Simulation summary

Crystal & Functional & Remark & Result \\
\hline
amorphous SiON (38.3 at.% Si, 32.1 at.% O and 29.6 at.% N) & r²SCAN+rVV10 & a learned potential made the glass & harmonic vibrational heat capacity per unit mass at 500 K 0.963 kJ/(kg K); harmonic vibrational heat capacity per unit mass at 600 K 1.03 kJ/(kg K) \\
amorphous Si75Ba25 oxynitride with 51% N & r²SCAN+rVV10 & a learned potential made the glass & harmonic vibrational heat capacity per unit mass at 100 K 0.188 kJ/(kg K); harmonic vibrational heat capacity per unit mass at 150 K 0.283 kJ/(kg K); harmonic vibrational heat capacity per unit mass at 200 K 0.365 kJ/(kg K); harmonic vibrational heat capacity per unit mass at 250 K 0.434 kJ/(kg K); harmonic vibrational heat capacity per unit mass at room temperature 0.492 kJ/(kg K); harmonic vibrational heat capacity per unit mass at 400 K 0.577 kJ/(kg K) \\